Computed values

We ran r2SCAN meta-GGA on Ra3SrN2F2 (Cm) and found that its net magnetization is 0.00 μB/atom.